{"compound": "Ru(0001) (clean surface)", "system": "reaction Hf(NMe2)4 → Hf(NMe2)3* + NMe2* (Hf(NMe2)4 = tetrakis(dimethylamido)hafnium) at a full inhibitor layer of 1-hexene (bound by BuCHCH2 → C6H11* + ½ H2; 4.4 per nm²), in-plane cell area 1.57 nm², pressure of the gas 10 Pa", "method": "transition-state theory on r2SCAN+rVV10", "remark": "not checked against measurements; from a constrained structure, not a true saddle; the final products' energy is unknown; with estimated vibrations", "log10 of the net rate per site in s⁻¹ at 150 °C, ignoring competing reactions": -51.4, "log10 of the net rate per site in s⁻¹ at 250 °C, ignoring competing reactions": -42.9, "log10 of the net rate per site in s⁻¹ at 350 °C, ignoring competing reactions": -37.0}
{"compound": "aminated m-HfO2(001) (3.8 μ-NH2 and 3.8 μ-OH per nm²)", "system": "reaction N-H* + MoO2Cl2 → N-MoO2Cl* + HCl, in-plane cell area 1.06 nm², pressure of the gas 10 Pa", "method": "transition-state theory on rev-vdW-DF2//r2SCAN+rVV10", "remark": "this method missed its lab check on sticking probabilities; a higher saddle may lie on the way; the slab has a lower form", "Arrhenius activation energy referenced to the adsorbed state at 250 °C [eV]": 0.96, "common logarithm of the forward reaction rate coefficient (per second, from the adsorbed state) at 250 °C": 3.3, "log10 of the reverse rate constant in s⁻¹ at 250 °C": 8.8, "log10 of the reaction probability per impingement at T = 250 °C": -1.2}
{"compound": "Co(0001) (clean surface)", "system": "reaction Mo(cht)(CO)3 → Mo(cht)(CO)2* + CO* (Mo(cht)(CO)3 = tricarbonyl(cycloheptatriene)molybdenum), 0.84 nm² supercell", "method": "r2SCAN+rVV10", "atoms-in-molecules (AIM) charge of the reacting Co atom at the transition state [e]": 0.12, "atoms-in-molecules (AIM) charge of the reacting Mo atom at the transition state [e]": 1.26, "atoms-in-molecules (AIM) charge of the reacting C atom at the transition state [e]": 0.50}
{"compound": "Ir(111) (clean surface)", "system": "HfCl4 adsorbed on a full inhibitor layer of aniline (bound by aniline → aniline*; 1.3 per nm²), less one molecule per cell,, 1.59 nm² supercell", "method": "optB88-vdW//r2SCAN+rVV10", "remark": "not checked against measurements; a better pose may have been missed", "ΔE_ads for the molecularly adsorbed state (negative = stable) [eV]": -2.03}